## Sn2GePb (Pm)
PBE results
formation energy from the elements: 0.1 eV per atom

## Co2PtNiAl4 (P4/mmm)
revPBE results
remark: doubtful: it includes the strain energy of another functional's geometry
formation energy from the elements: -0.6 eV per atom

## TlPbI2Br (P21/m)
PBEsol results
formation energy from the elements: -0.8 eV per atom

## Pt3NiSi4 (Pmc21)
r2SCAN+rVV10 results
remark: doubtful: it includes the strain energy of another functional's geometry
formation energy from the elements: -0.6 eV per atom